Computed values

Task: estimate the PBEsol on r2SCAN geometries result for Re interstitial in a-Ta₃₉Al₁₄N₄₇ (relaxed from the largest voids, mean over sites) (remark: the same calculation in r2SCAN missed its lab check; a learned potential made the glass; some hops end in hardly any well; single hops understate the barrier to diffusion).
Answer: barrier of the easiest single hop 1.42 eV and solution energy at the easiest hop's saddle (against bulk Re) 3.50 eV

Q: What does RPBE on r2SCAN geometries give for an extra V atom in amorphous Mo2C (relaxed from the largest voids, mean over sites) (remark: the same calculation in r2SCAN missed its lab check; a learned potential made the glass; single hops understate the barrier to diffusion)?
A: The barrier of the easiest single hop is 2.00 eV and the solution energy at the easiest hop's saddle (against bulk V) is 2.08 eV.

Q: What does RPBE on r2SCAN geometries give for Hf interstitial in a-Ti₃₈B₂₅N₃₇ (relaxed from the largest voids, mean over sites) (remark: the same calculation in r2SCAN missed its lab check; a learned potential made the glass; some hops don't start from their lowest state; single hops understate the barrier to diffusion)?
A: The barrier of the easiest single hop is 1.79 eV and the solution energy at the easiest hop's saddle (against bulk Hf) is 0.73 eV.

Task: estimate the PBEsol on r2SCAN geometries result for an extra Re atom in amorphous W39Si23N38 (relaxed from the largest voids, mean over sites) (remark: the same calculation in r2SCAN missed its lab check; a learned potential made the glass; the glass settled further at some sites; single hops understate the barrier to diffusion).
Answer: barrier of the easiest single hop 1.59 eV and solution energy at the easiest hop's saddle (against bulk Re) 2.13 eV

Task: estimate the RPBE on r2SCAN geometries result for an extra Hf atom in amorphous Ru50Ti50 (relaxed from the largest voids, mean over sites) (remark: the same calculation in r2SCAN missed its lab check; a learned potential made the glass; single hops understate the barrier to diffusion).
Answer: barrier of the easiest single hop 1.18 eV

Q: What does r2SCAN give for Si interstitial in a-Ta₄N₅ (relaxed from the largest voids, mean over sites) (remark: this method missed its lab check; a learned potential made the glass; single hops understate the barrier to diffusion)?
A: The barrier of the easiest single hop is 1.17 eV.

Q: What does r2SCAN give for Be interstitial in a-TiN (relaxed from the largest voids, mean over sites) (remark: this method missed its lab check; a learned potential made the glass; single hops understate the barrier to diffusion)?
A: The barrier of the easiest single hop is 1.20 eV and the solution energy at the easiest hop's saddle (against bulk Be) is 0.98 eV.

Task: estimate the RPBE on r2SCAN geometries result for an extra W atom in amorphous Cu50Zr50 (relaxed from the largest voids, mean over sites) (remark: the same calculation in r2SCAN missed its lab check; a learned potential made the glass; other atoms move most in some hops; single hops understate the barrier to diffusion).
Answer: barrier of the easiest single hop 0.85 eV

Q: What does PBEsol on r2SCAN geometries give for Y interstitial in a-Cu₅₀Zr₅₀ (relaxed from the largest voids, mean over sites) (remark: the same calculation in r2SCAN missed its lab check; a learned potential made the glass; some hops end in hardly any well; single hops understate the barrier to diffusion)?
A: The barrier of the easiest single hop is 1.54 eV.

Q: What does PBEsol on r2SCAN geometries give for Be interstitial in a-NbN (relaxed from the largest voids, mean over sites) (remark: the same calculation in r2SCAN missed its lab check; a learned potential made the glass; the glass settled further at some sites; single hops understate the barrier to diffusion)?
A: The barrier of the easiest single hop is 1.34 eV and the solution energy at the easiest hop's saddle (against bulk Be) is 0.94 eV.

Q: What does RPBE on r2SCAN geometries give for Y interstitial in a-Ta₅₀N₃₂O₁₈ (relaxed from the largest voids, mean over sites) (remark: the same calculation in r2SCAN missed its lab check; a learned potential made the glass; other atoms move most in some hops; single hops understate the barrier to diffusion)?
A: The barrier of the easiest single hop is 1.65 eV and the solution energy at the easiest hop's saddle (against bulk Y) is -0.06 eV.

Task: estimate the PBEsol on r2SCAN geometries result for an extra Au atom in amorphous Hf41Si11N48 (relaxed from the largest voids, mean over sites) (remark: the same calculation in r2SCAN missed its lab check; a learned potential made the glass; single hops understate the barrier to diffusion).
Answer: barrier of the easiest single hop 1.36 eV and solution energy at the easiest hop's saddle (against bulk Au) 1.28 eV

Task: estimate the RPBE on r2SCAN geometries result for Ti interstitial in a-TiB₂ (relaxed from the largest voids, mean over sites) (remark: the same calculation in r2SCAN missed its lab check; a learned potential made the glass; the glass settled further at some sites; single hops understate the barrier to diffusion).
Answer: barrier of the easiest single hop 2.75 eV and solution energy at the easiest hop's saddle (against bulk Ti) 1.32 eV

Q: What does PBEsol on r2SCAN geometries give for an extra Zr atom in amorphous NbN (relaxed from the largest voids, mean over sites) (remark: the same calculation in r2SCAN missed its lab check; a learned potential made the glass; other atoms move most in some hops; single hops understate the barrier to diffusion)?
A: The barrier of the easiest single hop is 1.94 eV.

Task: estimate the r2SCAN result for K interstitial in a-W₆₄B₂₀N₁₆ (relaxed from the largest voids, mean over sites) (remark: this method missed its lab check; a learned potential made the glass; single hops understate the barrier to diffusion).
Answer: barrier of the easiest single hop 3.13 eV and solution energy at the easiest hop's saddle (against bulk K) 7.75 eV

Task: estimate the RPBE on r2SCAN geometries result for Ti interstitial in a-W₃₉Si₂₃N₃₈ (relaxed from the largest voids, mean over sites) (remark: the same calculation in r2SCAN missed its lab check; a learned potential made the glass; the glass settled further at some sites; single hops understate the barrier to diffusion).
Answer: barrier of the easiest single hop 1.66 eV